According to DFT-r2SCAN, a W_B center in zincblende boron phosphide (uncharged, spin magnetic moment 1 μ_B) (remark: rough, as its electronic state depends on the k-points) has a distance of the tungsten atom from its nominal lattice position of 0.01 angstrom.